When the gas-phase reaction HfCp2Cl2 + cyclo[OSiH2OSiH2OSiH2] → Hf(OSiH2OSiH2OSiH2(cyclo[CHCHCHCHCH]))CpCl2 (second reactant: a molecular model of a siloxane ring of three Si; surface modeled: silica) is calculated with PBE0-D3(BJ)//ωB97X-D3(BJ) (remark: not checked against measurements), the ΔH$_{r}$(T = 298 K) is 29.2 kJ/mol.
We ran DD-r²SCAN on the hafnium–hydrogen complex ($\mathrm{Hf_{La}}$–$\mathrm{H_{i}}$) in hexagonal lanthanum oxide in P$\bar{3}$m1 (global-minimum configuration found for each charge state) (remark: not checked against measurements) and found that its relaxation volume in charge state +2 with the Fermi level at the valence band maximum is 2.5 Å³, its V$_{rel}$ (q = +2, E$_{F}$ = CBM) is 3.5 Å³, its dE_f/dε_∥ ((001) biaxial strain, tension positive, charge state +2, E$_{F}$ = E$_{VBM}$) is 103 meV/%, its dE_f/dε for uniaxial stress ∥ [100] (ε > 0 in tension, q = +2, E$_{F}$ = E$_{VBM}$, min. over orientations) is -23 meV/% and its upper limit over orientations of the formation energy vs. tensile strain slope, uniaxial stress along [100], charge +2, Fermi energy at the valence band edge is 41 meV/%.
We ran PBE0-D3(BJ)//ωB97X-D3(BJ) on an intermediate in the gas-phase ligand-exchange reaction RhF$_{6}$ + SiH$_{2}$I$_{2}$ → RhF$_{5}$I + SiH$_{2}$FI (quartet, reactive bonds: old Rh-F and new Si-F only) (remark: not checked against measurements) and found that its enthalpy relative to the separated reactants at 298 K is -244.9 kJ/mol.
We ran DD-PBE0 on HSE06 geometries on a tin substitutional on phosphorus ($\mathrm{Sn_{P}}$) in zinc-blende gallium phosphide (charge 0, spin 1/2, about C1 symmetry, nucleus: Ga with 3 P at 2.33 to 2.34 Å and 1 Sn at 2.66 Å, 2.66 Å from the atom with the most spin) and found that its N↑ − N↓ in the atom's Voronoi cell is 0.173 electrons.
We ran DFT-r2SCAN on wurtzite CdSe (P63mc) with Cl on 2.78% of the Se sites (4.9×10²⁰ cm⁻³) (periodic array of neutral dopants, at the undoped r2SCAN+rVV10 lattice, no spin-orbit coupling) (remark: the same calculation in HSE06 missed its lab check) and found that its rigid-band blue shift of the absorption edge of the undoped host at the same electron density is 1.240 eV, its optical effective mass m*$_{opt}$ from rigidly filling the undoped host's conduction band with as many electrons is 0.333 m_e and its unscreened intraband plasma energy ħω_p of the dopant-free host with the Fermi level rigidly shifted to the same electron density is 1.42 eV.
We ran DD-PBE0 on HSE06 geometries on a chromium substitutional on titanium ($\mathrm{Cr_{Ti}}$) in rutile titanium dioxide (charge +1, spin 1/2, about C1 symmetry, nucleus: O with 1 Cr at 1.91 Å and 2 Ti at 1.96 to 1.99 Å, 1.91 Å from the atom with the most spin) and found that its isotropic ¹⁷O hyperfine constant A$_{iso}$ is 2.98 MHz, its anisotropic ¹⁷O hyperfine coupling constant b (A∥ = a + 2b) is -5.18 MHz, its e²qQ/h for ¹⁷O is -2.98 MHz and its N↑ − N↓ in the atom's Voronoi cell is 0.002 electrons.
We ran r²SCAN+rVV10 on the reaction Si-O + H2 → Si-H + H-O of one molecule with one Si-O bond in densified non-crystalline SiO$_{2}$ (at the saddle point for breaking one 1.65 Å bond between the attacked Si (bonded to 4 O) and the leaving O (bonded to 2 Si, bond angle 123°), selected for its low transition state) (remark: the glass is a bond-switching model) and found that its imaginary normal-mode frequency with the remainder of the glass matrix immobilized is 1127 cm⁻¹, its Si···O separation of the attacked centre and the leaving atom is 1.88 angstrom, its separation between the Si under attack and the incoming molecule's attacking H is 1.66 angstrom, its distance between the attacking H of the molecule and the transferred H is 1.00 angstrom and its distance d(O–H) between the leaving and transferred atoms is 1.24 angstrom.
When the reaction Si$_{3}$H$_{8}$* → SiH$_{3}$SiH$_{2}$SiH$_{2}$* + H* on Ni-terminated δ-Ni$_{2}$Si(100) (axes b < a < c) precovered with 5.7 CO per nm² (lateral cell area: 1.05 nm²) is calculated with harmonic transition-state theory on r²SCAN+rVV10//rev-vdW-DF2 (remark: the same calculation in rev-vdW-DF2 missed its lab check on clean surfaces' barriers; the layer rearranges into a higher form than its reference, and a lower one may exist), the log10 of the reverse rate coefficient in s⁻¹ per surface site at 300 °C, for unit coverages of the reacting species is 9.0 and the log10 of the reactive uptake coefficient at 300 °C, excluding site blocking by the layer is 0.0.